Simulation summary

| Compound | Symmetry | Functional | Electron effective mass [m_0] |
|---|---|---|---|
| Rb<sub>3</sub>CaMg<sub>2</sub>Br<sub>9</sub> | P-3m1, trigonal | r2SCAN+rVV10 | 0.34 |
| ordered Rb<sub>0.5</sub>K<sub>0.5</sub>MgSb | P4mm, tetragonal | r2SCAN+rVV10 | 0.31 |
| C<sub>4</sub>H<sub>14</sub>MgN<sub>2</sub>O<sub>10</sub>P<sub>2</sub> | P2<sub>1</sub>, monoclinic | r2SCAN+rVV10 | 28.00 |
| Li<sub>7</sub>TaO<sub>6</sub> | R3, rhombohedral | r²SCAN | 4.00 |
| Mg<sub>4</sub>ZnO<sub>4</sub>(OH)<sub>2</sub> | P-3m1, trigonal | r2SCAN+rVV10 | 0.41 |
| LiZrRhGe | F-43m | r²SCAN | 2.70 |
| C<sub>24</sub>H<sub>26</sub>N<sub>4</sub>O<sub>4</sub> | P-1, triclinic | r2SCAN+rVV10 | 16.00 |
| RbSrAlF<sub>6</sub> | Imma, orthorhombic | r²SCAN | 0.55 |
| Ca<sub>3</sub>Co(SeO<sub>3</sub>)<sub>4</sub> | I4<sub>1</sub>/a, tetragonal | r2SCAN+U | 14.00 |
| Gd2S3-type yttrium oxide | - | r²SCAN | 0.69 |
| Ca<sub>4</sub>Bi<sub>2</sub>O | P2<sub>1</sub>/m, monoclinic | r2SCAN+rVV10 | 0.14 |
| Nb<sub>2</sub>Sb<sub>2</sub>S<sub>7</sub> | Imm2, orthorhombic | r2SCAN+rVV10 | 0.77 |
| double perovskite Sr<sub>2</sub>CaOsO<sub>6</sub> | - | r²SCAN | 5.60 |
| Cs2Pb2TeSe2 | C2/m | r2SCAN+rVV10 | 0.44 |
| CsHgCl<sub>3</sub> | P3<sub>2</sub>, trigonal | r2SCAN+rVV10 | 0.46 |
| CsRb<sub>2</sub>GeF<sub>7</sub> | P4/mbm, tetragonal | r²SCAN | 0.61 |
| NaI·H<sub>2</sub>O | Pmma, orthorhombic | r2SCAN+rVV10 | 0.35 |
| K<sub>5</sub>Pb<sub>3</sub>As<sub>3</sub> | Pnma, orthorhombic | r2SCAN+rVV10 | 0.74 |
| TiSnCl<sub>6</sub> | C2/m, monoclinic | r2SCAN+rVV10 | 1.30 |
| AgBiGe<sub>2</sub>O<sub>6</sub> | C2/c, monoclinic | r²SCAN | 1.10 |
| C<sub>8</sub>H<sub>22</sub>Br<sub>2</sub>Si<sub>3</sub> | C2/c, monoclinic | r2SCAN+rVV10 | 1.50 |
| Mn3Ga2O8 | C2/m | r2SCAN+U | 4.10 |
| Ge<sub>3</sub>Sb<sub>2</sub>O<sub>9</sub> | P6<sub>3</sub>/m, hexagonal | r2SCAN+rVV10 | 1.20 |
| Rb<sub>2</sub>SrCdF<sub>6</sub> | Fm-3m, cubic | r²SCAN | 0.53 |
| CaYAgTeSe<sub>2</sub> | Cmcm, orthorhombic | r2SCAN+rVV10 | 0.78 |
| K3Pm3ThSe8 | R-3m | r2SCAN+rVV10 | 0.70 |
| Y5Nb2O12 | C2/m | r²SCAN | 2.50 |
| YAl<sub>3</sub>O<sub>6</sub> | C2/c, monoclinic | r²SCAN | 0.53 |
| Li2MgTeSe4 | Imma | r²SCAN | 0.23 |
| Tl<sub>2</sub>MnTe<sub>2</sub> | Ibam, orthorhombic | r2SCAN+rVV10 | 0.71 |
| RhSbS | P2<sub>1</sub>3, cubic | r²SCAN | 2.20 |
| Ba<sub>3</sub>P<sub>3</sub>O<sub>10</sub>Cl | Pca2<sub>1</sub>, orthorhombic | r²SCAN | 0.51 |